Simulation summary

Cr2OSeBr2 [Pmmn, no. 59] (pressurized to 1 GPa) was studied in r²SCAN, where its maximum spin magnetic moment on a single atom equals 2.878 Bohr magnetons.
ordered CoAl0.5In0.5O4 [P-1, no. 2] was studied in HSE, where its maximum spin magnetic moment on a single atom equals 0.613 Bohr magnetons.
Within HSE12, VSnPtSe6 [Cm, no. 8] (magnetic moments reversed on every other (010) plane) is found to have a maximum spin magnetic moment on a single atom of 1.899 Bohr magnetons.
Rb3NiO2 [P42/mnm, no. 136] (ferromagnetic) was studied in MS-B86bl, where its maximum spin magnetic moment on a single atom equals 0.829 Bohr magnetons.